First-principles data

According to DFT (PBEsol), Ba5Ca2Sr3Zn2 (space group #44) has a mean atomic volume of 44.4 Å^3/atom. According to DFT (PBEsol), AuNiS2 (space group P63/mmc) has a mean density of states in a window of roughly ±0.2 eV centred on E_F of 0.582 states/eV per atom and a relative energy vs. the C2/c polymorph of -24.64 meV/atom. At the r2SCAN meta-GGA level, AgCs4O2RbSe (space group #123) shows a calculated lowest direct bandgap of 1.471 eV. According to HSE06 hybrid DFT, Cu2MnS4Sb (space group #42) (up-up-down spin configuration) has a maximum atom-resolved spin moment of 4.277 μB.